At the rev-vdW-DF2 level, Pt3O4 [Pm-3n] (remark: open d shells are described poorly without a U) shows a minimum O-O distance of 2.811 Å, a d_min(O-Pt) of 1.988 Å and a minimum Pt-Pt distance of 2.811 Å. At the r2SCAN meta-GGA level, the (411) twin boundary in rutile TiO2 (remark: may depend on the cell's size; a lower structure may exist; the boundary is a wide layer) shows a minimum O-O distance of 2.40 Å, a minimum O–Ti interatomic distance of 1.75 Å and a minimum Ti-Ti distance of 2.80 Å. According to rev-vdW-DF2, Ta3O8 [Pmma] (remark: open d shells are described poorly without a U) has a minimum O-O distance of 2.419 Å, a d_min(O-Ta) of 1.906 Å and a minimum Ta-Ta distance of 3.330 Å.